Calculated properties

Formula & Case & Functional & Result \\
\hline
AlH(dmap) adsorbed on Cu(111) & dmap: 1-dimethylamino-2-propoxide & rev-vdW-DF2 & longest intra-adsorbate C-N bond length 1.49 Å; internal Al-H bond length of the adsorbate 1.80 Å \\
Ta((CH3)3CN)(N(CH3)2) adsorbed on Si-terminated TaSi2(10-12) & - & rev-vdW-DF2 & longest intra-adsorbate C-N bond length 1.52 Å \\
Sc(cyclo[CCHCHCHCH])(Me-amd)Cp adsorbed on Al/Sc-terminated Al3Sc(111) & Me-amd: N,N'-dimethylacetamidinate & rev-vdW-DF2 & longest intra-adsorbate C-N bond length 1.47 Å; longest intra-adsorbate Sc-C bond length 2.61 Å; maximum C-C bond length within the adsorbate 1.50 Å \\
SiH3OCH(CH2N(CH3)2)(CH3) adsorbed on Ni/Si-terminated NiSi(010) (axes b < a < c) & - & rev-vdW-DF2 & longest intra-adsorbate C-N bond length 1.51 Å; internal C-O bond length of the adsorbate 1.47 Å; internal O-Si bond length of the adsorbate 1.80 Å; longest intra-adsorbate Si-H bond length 1.75 Å \\
SiIN(C(CH3)(NCH(CH3)2))(CH(CH3)2) on the Co/Si-terminated CoSi(100) surface & - & rev-vdW-DF2 & longest intra-adsorbate C-N bond length 1.49 Å; internal N-Si bond length of the adsorbate 1.82 Å; internal Si-I bond length of the adsorbate 2.71 Å \\
CH3CH(CH3)NCH2 on the Al/Co-terminated (110) surface of CoAl & - & rev-vdW-DF2 & longest intra-adsorbate C-N bond length 1.49 Å; maximum C-C bond length within the adsorbate 1.53 Å \\